Simulation summary

monoclinic HfO2, Ag at an interstitial site (Ag_{i}), charge 0, spin 1/2, about C1 symmetry, nucleus: O with 3 Hf at 2.15 to 2.16 Å and 1 Ag at 2.18 Å, 2.18 Å from the atom with the most spin / DD-PBE0 on HSE06 geometries (remark: this charge is never the stable one) / a_iso(¹⁷O) -28.0 MHz / anisotropic ¹⁷O hyperfine coupling constant b (A∥ = a + 2b) -13.2 MHz / N↑ − N↓ in the atom's Voronoi cell 0.080 electrons
clean bixbyite In2O3(111) surface, Cl atom (in Cl4Ta; bonded to Ta; one of 2 alike) of reacted TaCl5 (split into Cl4Ta (on In and O) and Cl (on In)), surface coverage 0.56 nm⁻² / PBEsol ΔSCF on r2SCAN+rVV10 geometries (remark: its lab check passed, but had no case like this; other products may be lower) / binding energy Eb of the chlorine 2p3/2 level with respect to the vacuum level of the surface without adsorbates (calibrated to one measured line) 203.87 eV
gaseous Mo(SiH2Br)Br3 / PW6B95-D3(BJ)//ωB97X-D3(BJ) (remark: the singlet is spin-contaminated, so the true gap may be twice this) / ΔE(triplet → singlet) 32.1 kJ/mol
zinc-blende ZnS (space group F-43m), Al migration by the interstitial mechanism, path: the lowest for long-range travel, charge +1 / r²SCAN (remark: not checked against measurements) / barrier height for migration 0.95 eV
α-cristobalite SiO2(101) with 4.9 single silanols per nm², band of the Si-O stretch of OH bonded to Al and Si (one mode per cell) at the reacting site after the step O-SiMe3* + AlMe3 → O-AlMe2* + SiMe4 (earlier: SiMe3(NMe2) binds at O-H and loses NMe2 as HNMe2), 1.6 nm² cell / PBEsol (remark: not checked against measurements; the product may have lower forms; less sure, as it couples to atoms that were held; rough, from few k-points) / infrared intensity per cell, sum of the two in-plane polarizations 370 km/mol
C vacancy near the SiO2 interface on both polar faces of 4H-SiC (model 3), SiO2 on C-face 4H-SiC(000-1), interface 2, 0.7 Å deep in the 4H-SiC, site with 4 Si neighbours / HSE06 (remark: one site in one model; the defect moves or rebonds away from this site; includes a wider rearrangement of the stack; not converged with the cell's size; this method missed its lab check) / U_eff (q = +1) -3.57 eV
N diffusion along the coincidence interface of Mo(110) with Ta-terminated WC-type TaN(0001), matched at 15:14 surface cells, rotated by 0.4°, TaN strained by 1.4% and -0.7% / RPBE (remark: the same calculation in r2SCAN missed its lab check; an idealized interface) / ΔE_seg (reference: most stable solute site in bulk Mo, negative = segregation favored) -2.13 eV
van der Waals heterostructure of monolayer GaS on polar monolayer Ga2Te3 (α-In2Se3 structure), 2×2/√3×√3 stacking, 30° rotation, mismatch taken up by the polar layer, its sixfold-coordinated side facing GaS and its dipole pointing away / HSE06 on r2SCAN+rVV10 geometries (remark: not checked against measurements) / valence band maximum relative to the vacuum above (at 0.47 of the way from Γ to K in the supercell's folded zone) -5.591 eV / VBM weight on layer 1 from the bottom 100 % / VBM weight on layer 2 from the bottom 0.00 % / conduction band edge at M in the supercell's folded zone, relative to the vacuum above -4.796 eV / layer 1 contribution to the CBM (layers counted from the bottom) 99 % / layer 2 contribution to the CBM (layers counted from the bottom) 1 %
interstitial H near the interface of amorphous SiO2 on monolayer MoS2, 0.4 Å into the monolayer MoS2 from interface 1, bonded to 1 O at charge +1, bonded to 1 S at charge -1 / TASK (remark: one site in one model; shallow levels aren't counted; its depth differs with its charge) / stable charge state with the Fermi level at the VBM of monolayer MoS2 1 e / equilibrium charge state (EF at the 1L-MoS2 CBM) -1 e
aqueous Ga-O scission with H2O2 as the etching species (no O-O cleavage, Ga(OH)F(H2O)-OGa(OH)2(H2O) cluster for Ga2O3), 3 added explicit waters, c(etchant) = 1 mol/L, via initial addition of the new group to the metal / ωB97M-V/SMD//B3LYP-D4 (remark: this method missed its lab check; includes the metal's uptake of water; the metal may hold too few waters; forms with a further bridge, which can be much lower, were left out) / free energy of the pre-reaction complex with respect to the isolated reactants at 25 °C -17.3 kJ/mol / activation free energy from the separated reactants to the first transition state (Ga–O bond formation) at 25 °C 6.5 kJ/mol / G_rel of the 1st intermediate (intact bond, new metal-bound group other than H2O, T = 25 °C, referenced to separated reactants) -5.1 kJ/mol / Gibbs free energy change from the isolated reactants to the second transition state (involving 2 H transfers) at 25 °C 17.3 kJ/mol / G_rel of intermediate 2 after coordination of a new non-water ligand to the metal and before bond cleavage (25 °C, reference: separated reactants) -13.2 kJ/mol / Gibbs energy ΔG at 25 °C of transition state 3 (gallium–oxygen bond cleavage accompanied by hydrogen transfer) referenced to infinitely separated reactants 23.1 kJ/mol
the gas-phase protolysis TaCp(CO)4 + HCl → TaCl(CO)4 + CpH / ωB97X-D3(BJ) / ΔS‡(298 K, 1 bar) relative to separated reactants on the singlet surface -148.8 J/(mol K) / vibrational zero-point component of Δ‡H on the singlet PES referenced to the separated reactants 2.0 kJ/mol
adsorbed CH3C(CH)NH2 → adsorbed CH2C(CH)NH2 + adsorbed H on θ-CuAl2(101) with Al/Cu termination / r2SCAN+rVV10//rev-vdW-DF2 (remark: not checked against measurements; the surface itself rearranges) / ΔE of reaction with adsorbates at infinite separation 0.35 eV
Si2N2O (space group Cmc2_1), oxygen–silicon divacancy (VO–VSi), most stable geometry for each charge state / DD-r2SCAN (remark: the supercell may bias an open shell's anisotropy; not checked against measurements) / P_min (q = -1, EF at VBM), lowest principal value of the elastic dipole tensor Pij (P > 0 for expansion) 2.9 eV / middle principal elastic dipole moment at charge -1, Fermi level at VBM (sign convention: positive expands the crystal) 3.4 eV / maximum eigenvalue of the elastic dipole tensor Pij for q = -1 and EF = E_VBM (positive = expansive) 10.1 eV
gaseous Rh(EtCp)(C2H4), name: (ethylcyclopentadienyl)(ethylene)rhodium / G0W0@ωB97X-D3(BJ)//ωB97X-D3(BJ) (remark: not checked against measurements) / binding energy of occupied level 13 counted down from the HOMO, degenerate levels counted once 14.7 eV / binding energy of occupied level 14 counted down from the HOMO, degenerate levels counted once 15.3 eV / binding energy of occupied level 15 counted down from the HOMO, degenerate levels counted once 16.9 eV / binding energy of occupied level 16 counted down from the HOMO, degenerate levels counted once 17.9 eV / binding energy of occupied level 17 counted down from the HOMO, degenerate levels counted once 18.7 eV / binding energy of occupied level 18 counted down from the HOMO, degenerate levels counted once 20.4 eV
single Hf atom on freestanding GaSe monolayer with one Se vacancy in the top Se layer, deposited from above, final relaxed position, 63 atoms in the periodic sheet / r2SCAN+rVV10 / energy of the highest occupied state referenced to the atom-side vacuum level -5.13 eV / energy of the lowest unoccupied state referenced to the atom-side vacuum level -3.87 eV
amorphous MgSiO3, one He atom, at one cell's bottleneck, in a ring of 3 Mg, 1 Si and 4 O atoms, centred 2.02 Å from the nearest atom of the undisturbed glass, closest contact He to O 2.15 Å, at the transition state / r2SCAN+rVV10 (remark: a learned potential made the glass) / highest harmonic vibrational wavenumber of the guest in the rigid glass 640 cm^-1 / 2nd highest harmonic vibrational wavenumber of the guest in the rigid glass 440 cm^-1
AuAl2 (space group Fm-3m), fluorite phase, (001)[110] shear deformation with the remaining strain components free to relax / r²SCAN (remark: not checked against measurements; in r2SCAN an instability sets in before the peak) / engineering shear strain γ at the ideal shear strength 24.5 %
β-PbF2(111) slab, reaction Pb* + 2 F* + 2 Hacac(g) → Pb vacancy + Pb(acac)2(g) + 2 HF(g) at a top Pb atom (originally bonded to 7 F), cell area 1.35 nm² / r2SCAN+rVV10 (remark: this method missed its lab check on which materials etch; may include a rearrangement of the surface; the vacancy's form may be peculiar to r2SCAN+rVV10) / ΔE_rxn per atom removed (overall reaction) 2.50 eV
ZrSi2 (space group Cmcm), W migration by the interstitial mechanism, axes c < a < b / PBEsol on r2SCAN geometries (remark: not checked against measurements) / in-plane migration barrier, (010) plane 3.05 eV / upper bound on the migration barrier for three-dimensional diffusion 5.70 eV / highest saddle-point energy along the W diffusion path relative to bulk W 5.25 eV
single carbon atom on the (110) face of vanadium / RPBE (remark: the same calculation in r2SCAN+rVV10 missed its lab check on barriers; it may sink or react before it hops; the program warned about an electronic state; the slab's magnetism may be an artefact) / adatom migration barrier for hopping in the most favourable direction 1.062 eV
La on the Hf sublattice at the 180° domain boundary on (010) in polar orthorhombic HfO2 (Pca2_1, No. 29), tetragonal pattern conserved, polar layers in registry, ε_biax = +1% perpendicular to the polar axis, q = -1, defect at (0, 0, 0) in fractional coordinates of the non-polar parent cell, 53 Å² of wall per defect, O remains in its cation tetrahedron during motion / HSE06 on r2SCAN+rVV10 geometries (remark: not checked against measurements; uncorrected for its images' field, which can attract the wall) / barrier to the wall stepping through the defect in the more favorable direction 0.289 eV / energy barrier for the DW to step through the point defect, hard direction of motion 0.338 eV / overall energy barrier for the domain wall to pass the defect, easier direction 0.505 eV / overall activation energy for the domain wall to cross the defect, harder direction 0.506 eV
a-InGaZnO (In:Ga:Zn = 4:2:3), O atom (bonded to 1 In, 1 Ga and 1 Zn; 3.65 Å from the defect) at an O vacancy holding one H (charge -1; as H on metal; the missing O was bonded to 2 In and 2 Zn; nearest metals In at 1.7 Å, In at 2.1 Å, Zn at 2.3 Å, Zn at 2.3 Å and In at 3.2 Å) / HSE06 on r2SCAN geometries (remark: such values missed their lab check; a learned potential made the glass; metals trap two of the electrons, and in HSE06 such forms are almost never as stable as charge +1) / ¹⁷O quadrupole coupling C_Q (eQV_zz/h) 4.08 MHz
outward diffusion of N at the Si/Ti-terminated Ti5Si3(0001) surface, 2.1 N atoms/nm², from its most stable site 2.15 to 4.3 Å deep to that up to 2.15 Å deep / rev-vdW-DF2 + harmonic transition-state theory (remark: not checked against measurements) / decadic logarithm of the 200 °C rate coefficient in s⁻¹ -22.0 / decadic logarithm of the 300 °C rate coefficient in s⁻¹ -15.9 / decadic logarithm of the 400 °C rate coefficient in s⁻¹ -11.6
OsAl (space group Pm-3m), vacancy-mediated Fe diffusion, on the Os sublattice, in a pair with one Os vacancy / PBEsol on r2SCAN geometries (remark: not checked against measurements) / Eb(solute–vacancy), with Eb > 0 for attraction 0.07 eV